At the vdW-DF-cx level, FeMo2 in P-3m1 (P-3m1 order with 42% unlike pairs) shows a formation energy of 0.1 eV/atom. According to PET-OMat-S (machine-learned potential), NaAgClBr in R3m has a formation energy of -1.2 eV/atom. According to PBEsol, hexagonal Y<sub>2</sub>InGaO<sub>6</sub> in P-6m2, #187 has a formation energy of -2.7 eV/atom. According to LDA, hexagonal WMoS<sub>2</sub>Te<sub>2</sub> in P-6m2, #187 has a formation energy of -0.6 eV/atom. At the PBE level, trigonal HfTi<sub>2</sub>TaN<sub>4</sub> in P3m1, #156 shows a formation energy of -1.5 eV/atom. At the PBEsol level, trigonal Ge<sub>2</sub>Sn<sub>9</sub>C in P3m1, #156 shows a formation energy of 0.3 eV/atom. At the SevenNet-l3i5 (machine-learned potential) level, monoclinic Sn<sub>3</sub>Ge<sub>2</sub>SiN<sub>8</sub> in Pm, #6 shows a formation energy of 0.0 eV/atom. At the PET-OMat-S (machine-learned potential) level, orthorhombic MnFe<sub>3</sub> in Cmmm, #65 shows a formation energy of 0.0 eV/atom. At the PET-MAD-S 1.6 (machine-learned potential) level, InGaSb2 in P3m1 shows a formation energy of -0.2 eV/atom. At the PBEsol level, trigonal FeCo<sub>2</sub> in P-3m1, #164 shows a formation energy of 0.1 eV/atom. At the LDA level, trigonal Sn<sub>2</sub>TiS<sub>3</sub>Se<sub>3</sub> in P3m1, #156 shows a formation energy of -0.7 eV/atom. At the revPBE level, Au4NBr in P-43m shows a formation energy of 0.6 eV/atom. At the rev-vdW-DF2 level, rhombohedral Sc<sub>4</sub>C<sub>2</sub>Ge in R3m, #160 shows a formation energy of -0.3 eV/atom. At the revPBE+D3(BJ) level, Cs2FI in R-3m shows a formation energy of -2.2 eV/atom. According to PBE+D2, CuPt-ordered GaP<sub>0.5</sub>As<sub>0.5</sub> in R3m, #160 (remark: doubtful: it includes the strain energy of another functional's geometry) has a formation energy of -0.4 eV/atom. At the PET-OMat-S (machine-learned potential) level, rhombohedral K<sub>2</sub>SeBr<sub>3</sub>I<sub>3</sub> in R3m, #160 shows a formation energy of -0.9 eV/atom. At the MACE-MPA-0 (machine-learned potential) level, orthorhombic TaSbS<sub>5</sub> in Cmcm, #63 shows a formation energy of -0.1 eV/atom. According to MACE-MPA-0 (machine-learned potential), tetragonal WRu<sub>2</sub>Co in P4/mmm, #123 has a formation energy of 0.0 eV/atom. At the PET-OMAD-S (machine-learned potential) level, trigonal SnMoS<sub>2</sub>Se<sub>2</sub> in P3m1, #156 (remark: doubtful: it includes the strain energy of another functional's geometry) shows a formation energy of -0.4 eV/atom. At the PBEsol level, NbSi5C3Ge3 in P3m1 shows a formation energy of 0.1 eV/atom. At the PET-MAD-S 1.6 (machine-learned potential) level, WNbSe2Te2 in P3m1 (remark: doubtful: it includes the strain energy of another functional's geometry) shows a formation energy of -0.5 eV/atom. At the rSCAN level, orthorhombic Co<sub>3</sub>C in Pnma, #62 (remark: doubtful: it includes the strain energy of another functional's geometry) shows a formation energy of 0.2 eV/atom. When it is measured, the formation enthalpy is 16.511 kJ/mol, or 0.042781 eV/atom (298 K). At the PET-OMAD-S (machine-learned potential) level, In4Ga3Sb7 in R3m (R3m order with 14% unlike pairs) shows a formation energy of -0.1 eV/atom. According to PBE, ScPb2NbO6 in Pmm2 (remark: doubtful: it includes the strain energy of another functional's geometry) has a formation energy of -2.3 eV/atom.